DFT results

compound & space group & experiment & functional & result \\
\hline
B8 Cs1 F32 Li1 Mg3 & P$\bar{3}$ & - & r2SCAN meta-GGA & density ρ 2.13 g/cm3; E$_{compound}$ − E$_{competing}$ phases 2 meV per atom; atomisation energy per atom 5.16 eV atom⁻¹ \\
As4 Cd1 Ga2 Si1 & I$\bar{4}$2m & - & r²SCAN+rVV10 & density ρ 5.21 g/cm3; E$_{compound}$ − E$_{competing}$ phases 11 meV per atom; atomisation energy per atom 3.36 eV atom⁻¹ \\
Ca1 I6 K4 & R$\bar{3}$c & - & r²SCAN+rVV10 & density ρ 3.49 g/cm3; E$_{compound}$ − E$_{competing}$ phases 14 meV per atom; atomisation energy per atom 3.06 eV atom⁻¹ \\
Br3 F5 Pt2 & P$\bar{1}$ & - & rev-vdW-DF2 & density ρ 6.40 g/cm3; E$_{compound}$ − E$_{competing}$ phases 11 meV per atom \\
In2 Mg1 Te4 & I$\bar{4}$ & In2 Mg1 Te4 (β-Cu2HgI4 type, I-42m): density = 5.39 g/cm³ & r²SCAN+rVV10 & density ρ 5.15 g/cm3; E$_{compound}$ − E$_{competing}$ phases -11 meV per atom; atomisation energy per atom 3.05 eV atom⁻¹ \\
BaCuSi & P63/mmc & - & r²SCAN+rVV10 & density ρ 5.12 g/cm3; E$_{compound}$ − E$_{competing}$ phases 75 meV per atom; atomisation energy per atom 4.03 eV atom⁻¹; N(E$_{F}$) 0.67 per eV per atom \\
Mn8Sb15AsO33 & Pm & - & r²SCAN+U & density ρ 5.16 g/cm3; E$_{compound}$ − E$_{competing}$ phases 30 meV per atom \\
Ca4 Li10 Na1 Nb1 S20 Si4 & I$\bar{4}$2m & - & r²SCAN+rVV10 & density ρ 2.33 g/cm3; E$_{compound}$ − E$_{competing}$ phases 18 meV per atom; atomisation energy per atom 4.32 eV atom⁻¹ \\
Cu3Si & I4/mmm & - & r2SCAN meta-GGA & density ρ 7.83 g/cm3; E$_{compound}$ − E$_{competing}$ phases 35 meV per atom; atomisation energy per atom 4.13 eV atom⁻¹; N(E$_{F}$) 0.23 per eV per atom \\
C2 O1 Ti4 & C2/m & - & r2SCAN meta-GGA & density ρ 4.85 g/cm3; E$_{compound}$ − E$_{competing}$ phases 87 meV per atom; atomisation energy per atom 6.66 eV atom⁻¹; N(E$_{F}$) 0.41 per eV per atom \\
Ge3 Nd2 O9 & P$\bar{1}$ & - & r2SCAN meta-GGA & density ρ 6.35 g/cm3; E$_{compound}$ − E$_{competing}$ phases 4 meV per atom \\
Ni8 Ru1 & I4/mmm & - & r2SCAN meta-GGA & density ρ 9.58 g/cm3; E$_{compound}$ − E$_{competing}$ phases 35 meV per atom; atomisation energy per atom 4.80 eV atom⁻¹; N(E$_{F}$) 0.78 per eV per atom \\
Sb2 Sc5 Te2 & Cmce & - & r²SCAN+rVV10 & density ρ 5.70 g/cm3; E$_{compound}$ − E$_{competing}$ phases 83 meV per atom; atomisation energy per atom 4.62 eV atom⁻¹; N(E$_{F}$) 0.84 per eV per atom \\
Cu3 Ga4 Ge2 Ni8 Sn2 & R$\bar{3}$m & - & r2SCAN meta-GGA & density ρ 8.63 g/cm3; E$_{compound}$ − E$_{competing}$ phases 40 meV per atom; atomisation energy per atom 4.16 eV atom⁻¹; N(E$_{F}$) 0.37 per eV per atom \\
Au2 Ni1 Zr1 & Pmmn & - & r2SCAN meta-GGA & density ρ 13.72 g/cm3; atomisation energy per atom 4.75 eV atom⁻¹; N(E$_{F}$) 0.452 per eV per atom \\
F7 Ga1 Pb1 & P3$_{1}$21 & - & r2SCAN meta-GGA & density ρ 4.90 g/cm3; E$_{compound}$ − E$_{competing}$ phases 47 meV per atom; atomisation energy per atom 3.70 eV atom⁻¹ \\